At the optPBE-vdW level, Cd$_{2}$MgSe$_{5}$Sn$_{2}$ [R3m] (ordered R3m structure with 20% unlike-atom pairs) shows an electronic density of states near the Fermi level (within about 0.4 eV) of 0.073 states/eV per atom.